First-principles data

vdW-DF2 gives C8 Ge1 Si7 (space group F-43m) (with the lattice vectors of SnSi7C8) a calculated energy band gap of 2.01 eV.
DFT-r2SCAN gives CsB3S5 (space group P1) a calculated energy band gap of 2.76 eV.
HSEsol gives La2 Pd1 Zn1 (space group Amm2) a calculated energy band gap of 0.00 eV.
When unstrained ZnS (2H, P63mc) is measured, the band gap is 3.91 eV (2 K, gap at Gamma). M05-2X predicts that wurtzite ZnS (under uniaxial strain of -3% in the [1-100] direction) has a calculated energy band gap of 5.73 eV.
r2SCAN+D3(BJ) gives Cd2 Mg1 O6 Zn3 (space group P1) a calculated energy band gap of 0.95 eV.
PBEsol+SOC predicts that Ca2TeH2 (space group I4/mmm) has a calculated energy band gap of 1.07 eV.
evGW0@PBEsol predicts that Al4 As4 Ga1 Sb1 (space group I-4m2) has a calculated energy band gap of 1.61 eV.
DFT (LDA) gives Al3 Ga1 In1 Sb5 (space group R3m) a calculated energy band gap of 0.19 eV.